* outward diffusion of O at the W(110) surface, the most weakly bound atom of an adsorbed layer of 5.3 O atoms/nm² (3 per cell), with the others left on the surface, from its most stable site up to 2.15 Å deep to that on the surface: BEEF-vdW on rescaled rev-vdW-DF2 geometries (remark: not checked against measurements; metastable, as a structure with another adatom moved lies lower; the saddle leads to a state with another adatom moved; not the effective barrier, as the route passes a lower minimum that would trap the atom) energy of the saddle point relative to the starting site (without zero-point energy) 0.03 eV
* PtAl$_2$ (Fm$\bar{3}$m, no. 225), Co diffusion via vacancies, substitutional on the Al site, paired with an Al vacancy, chemical potentials limited by the elemental phases or spontaneous vacancy formation, competing compounds neglected: r²SCAN (remark: this method missed its lab check; diffusion in real samples may be far faster) activation energy of diffusion with equilibrium vacancies (Pt-rich) 1.89 eV, activation energy of diffusion with equilibrium vacancies (Al-rich) 3.34 eV
* V_O + 2 F near the amorphous HfO$_2$/amorphous SiO$_2$ interface, model 2, 1.0 Å from interface 1 on the amorphous HfO$_2$ side: r²SCAN (remark: one site in one model; not checked against measurements) binding energy (positive if bound) relative to 2 free F atoms (charge 0 before and after) 12.89 eV, binding energy (positive if bound) relative to 2 free F atoms (Fermi level at the CBM of amorphous HfO2) 12.89 eV
* RuAl (Pm$\bar{3}$m, no. 221), K diffusion via vacancies, Al-site substitutional–vacancy pair, vacancy also on the Al site: r²SCAN (remark: a structure wasn't relaxed in its final electronic state) Bader charge of K (at the transition state) 0.46 e, magnetic moment of K (at the transition state) 0 μB, relaxation volume (at the transition state) 14.4 Å³, shortest K-Ru distance (at the transition state) 2.44 Å, shortest K-Al distance (at the transition state) 3.02 Å
* uncoated NiAl(110) substrate, ordered monolayer of the thiol C12H26S (R-SH → RS* + ½ H2, R = dodecyl), 3.46 molecules/nm², 2 per cell: rev-vdW-DF2 number of gauche bonds in the tails 0 per cell, mean number of bonds to the surface 2 per molecule, mean bond length from the molecule's S to the surface's Ni 2.27 Å, mean bond length from the molecule's S to the surface's Al 2.37 Å
* reaction HCl + Zn(OH)(SeH)(H$_2$O)$_2$ → ZnCl(OH)(H$_2$O)$_2$ + SeH$_2$ in aqueous solution, un-ionized molecules at 1 M in pure water, without explicit solvation: LC-ωPBE-D3(BJ)/SMD//B3LYP-D4 (remark: checked against only a few measurements) Gibbs energy of reaction at 25 °C -39.9 kJ/mol
* the aqueous cleavage of the Ga-O bond of GaF2(H2O)-OGa(OH)2(H2O) (a cluster model of Ga2O3) by F⁻, 3 further explicit waters, etchant at 1 mol/L, a path on which the metal first binds the new group: ωB97M-V/SMD//B3LYP-D4 (remark: this method missed its lab check; the metal has fewer neighbors than in many solids, so may react far more easily than its film; the metal may hold too few waters; ωB97M-V's barriers on metals are below measured ones; forms with a further bridge, which can be much lower, were left out) Gibbs energy barrier at 25 °C (largest rise from the reactants or any minimum reached first) 42.8 kJ/mol, log10 of the Eyring rate per bond in s⁻¹ (25 °C, 1 mol/L of etchant) 5.3
* bare hexagonal La$_2$O$_3$(0001) surface, C atom (bonded to 3 H and Si; one of 6 alike) of intact adsorbed SiMe3(NHSiMe3), surface concentration Γ = 0.83 nm⁻²: r2SCAN ΔSCF on r2SCAN+rVV10 geometries (remark: its lab check passed, but had no case like this; a little less sure, as it converged slowly) core-level C 1s binding energy (from the vacuum level of the adsorbate-free surface, calibrated to one measured line) 289.15 eV
* 4H-SiC, ($\mathrm{Mg_{Si}}$ + $\mathrm{F_{i}}$) complex, at the k site of Si, total magnetic moment 1 μ_B for q = 0 and 0 μ_B for q = -1: HSE06 mass-weighted displacement ΔQ between the charge states (0/-1) 2.88 amu^½ Å, largest displacement of an atom between the charge states (0/-1) 0.60 Å
* beta-Si$_3$N$_4$, ($\mathrm{V_{Si}}$ + $\mathrm{H_{i}}$) complex, total magnetic moment 0 μB for q = -1 and 1 μB for q = -2, metastable configuration at q = -2: HSE06 (remark: a lower electronic state was found; one charge is never the lowest (negative U); such values missed their lab check) relaxation energy (charge -1, from the geometry of charge -2) 2.45 eV, relaxation energy (charge -2, from the geometry of charge -1) 3.05 eV
* CoSi$_2$ (Fm$\bar{3}$m, no. 225), $\mathrm{Nb_{i}}$ center: r²SCAN (remark: not checked against measurements) solution energy (against bulk Nb) 0.21 eV
* reaction Si2H6* + F* → SiH3SiH2* + HF* on Ru/Si-terminated CsCl-type RuSi(110) precovered with 12.3 F per nm², A = 0.97 nm²: RPBE//rev-vdW-DF2 (remark: the surface itself rearranges; the layer rearranges into a lower form than its reference; an adsorbed state may be short-lived; it may split as it lands; the layer has a lower arrangement that the search missed; may include a further rebuilding of the surface; only an estimate, as no saddle converged) activation barrier from the separately adsorbed reactants 2.03 eV
* Ir (Fm$\bar{3}$m, no. 225), [1$\bar{1}$2] step on the (110) surface, non-reconstructed (7 5 $\bar{1}$) vicinal slab, 1 ML step height, 6.6 Å terrace width: LDA on rescaled PBEsol geometries (remark: rough, as it depends on the slab's thickness; such dipoles came out smaller than the few measured ones) step dipole moment per period (positive if it lowers the work function) -0.012 D
* amorphous In-Ga-Zn oxide (In:Ga:Zn = 10:1:1), In atom (bonded to 5 O; 3.75 Å from the defect) at an O vacancy (charge 0; the missing O was bonded to 3 In; nearest metals In at 2.1 Å, In at 2.2 Å, In at 2.8 Å, In at 3.6 Å and In at 3.6 Å): LAK on r2SCAN geometries (remark: such values missed their lab check, which had only other elements; a learned potential made the glass; it may ionize in a larger cell; includes a lasting rearrangement of the glass) quadrupole coupling C_Q of ¹¹⁵In -164 MHz
* rearranged form of amorphous SiO2 with F, one impact of a neutral 25 eV Xe atom, incident along the normal, on a line that passes 0.56 Å from F 1.4 Å below the top and 0.92 Å from Si 2.3 Å below the top, slab at 0 K, depths below the host's highest atom, negative above it: r2SCAN molecular dynamics (remark: the total energy wasn't well conserved; one trajectory, not a mean; a learned potential made the glass) kinetic energy of the slab (at 1.3 fs) 0.00 eV, kinetic energy of the slab (at 11.6 fs) 0.00 eV, kinetic energy of the slab (at 22.4 fs) 0.08 eV, kinetic energy of the slab (at 33.9 fs) 2.27 eV, kinetic energy of the slab (at 47.1 fs) 7.76 eV, kinetic energy of the slab (at 63.3 fs) 7.34 eV
* reaction Ru(dmbd)(CO)3* → Ru(CH3C(CH2)C(CH2)CH2)(CO)3* + H* on Ru(10-15) precovered with 11.8 H per nm², 1.69 nm² cell, dmbd: 2,3-dimethylbutadiene: r2SCAN+rVV10//rev-vdW-DF2 (remark: the same calculation in rev-vdW-DF2 missed its lab check on clean surfaces' barriers; an adsorbed state may be short-lived; it may split as it lands) activation barrier from the adsorbed reactant 1.61 eV
* reactant complex (RC) for the ligand-exchange reaction CuCl + GeH$_4$ → CuH + GeH$_3$Cl in the gas phase, S = 0: PBE0-D3(BJ)//ωB97X-D3(BJ) (remark: not checked against measurements) enthalpy at 298 K relative to the separated reactants -95.2 kJ/mol
* conversion of Rh(acac)3 adsorbed on Rh(100) to surface-bound Rh(CH$_3$C(O)CHC(CH$_2$)O)(acac)2 plus one hydrogen adatom, acac: acetylacetonate: r2SCAN+rVV10//rev-vdW-DF2 (remark: the same calculation in rev-vdW-DF2 missed its lab check) activation barrier from the adsorbed reactant 0.37 eV, energy of the transition state relative to the gas-phase reactant -3.33 eV
* gaseous Ti(CF3)Cl3, name: trichloro(trifluoromethyl)titanium: G0W0@ωB97X-D3(BJ)//ωB97X-D3(BJ) (remark: not checked against measurements) binding energy of occupied level 7 (counted from the highest, with levels of like energy grouped) 14.3 eV, binding energy of occupied level 8 (counted from the highest, with levels of like energy grouped) 15.3 eV, binding energy of occupied level 9 (counted from the highest, with levels of like energy grouped) 15.9 eV, binding energy of occupied level 10 (counted from the highest, with levels of like energy grouped) 16.9 eV, binding energy of occupied level 11 (counted from the highest, with levels of like energy grouped) 19.2 eV, binding energy of occupied level 12 (counted from the highest, with levels of like energy grouped) 20.1 eV
* Ge-doped polar orthorhombic Hf$_{0.25}$Zr$_{0.75}$O$_2$ (Pca2₁) with Ge on 3.12% of cation sites, unstressed, one Zr$_{24}$Hf$_7$GeO$_{64}$ SQS, +P to −P along the lowest unconstrained path located, 32 f.u. switched: r2SCAN+rVV10 (remark: not checked against measurements) switching barrier 24.5 meV per formula unit
* Si(100)-(2×1)-H with singly H-terminated dimer atoms, reaction Si-H* + Ni(acac)2 → Si-Ni(acac)* + Hacac (ligand exchange on a hydrogen-ended surface), surface supercell of 1.18 nm²: rev-vdW-DF2//r2SCAN+rVV10 (remark: not checked against measurements) overall barrier (largest rise from any state to a later one, desorption included) 1.14 eV
* monoclinic ZrO$_2$($\bar{1}$11) hydroxylated to 4.5 bridged OH groups/nm², Si atom (bonded to O and 3 C) of intact adsorbed SiMe3(OEt), surface concentration Γ = 0.75 nm⁻²: HSE06 ΔSCF on r2SCAN+rVV10 geometries (remark: not checked against measurements; a bond of the surface opens) core-level Si 2p3/2 binding-energy shift (relative to Si bonded to O and 3 C in gaseous SiMe3(OEt)) 0.24 eV
* single vanadium adatom on the clean (001) face of tetragonal W$_2$N isostructural with β-Mo$_2$N: rev-vdW-DF2 (remark: functionals disagree on its spin; the surface is metastable, as it has a lower form) distance to the nearest W atom (at the easiest hop's saddle) 2.35 Å, height above the clean surface's outermost atom (at the easiest hop's saddle) 1.56 Å, Bader charge (at the easiest hop's saddle) 0.47 e, magnitude of its Hirshfeld spin moment (at the easiest hop's saddle) 1.58 μB
* reconstruction of the F-bearing fluorinated ($\bar{1}$11) facet of m-HfO$_2$, after HF adsorption (3.1 molecules nm⁻²), cell area 1.31 nm²: r2SCAN+rVV10 (remark: a rebuilt layer, which a real surface needn't reach) mean Bader charge (added H bonded to 1 O) 0.66 e, mean H-O bond length (added H bonded to 1 O) 0.978 Å